Task: estimate the PBEsol result for Cs2Ag2HfSe4 (C222) (remark: doubtful).
Answer: hole mass (harmonic mean over directions) 0.780 m_e